1. F4 N1 O3 Rb1 Te1 (P$\bar{1}$, no. 2): r2SCAN + SOC valence spin splitting 0.00 meV, valence spin splitting coefficient α 0.00 eV Å, conduction spin splitting 0.00 meV, conduction spin splitting coefficient α 0.00 eV Å
2. MgCd2P2 (P-3m1): r2SCAN + SOC valence spin splitting 0.00 meV, valence spin splitting coefficient α 0.00 eV Å, conduction spin splitting 0.00 meV, conduction spin splitting coefficient α 0.00 eV Å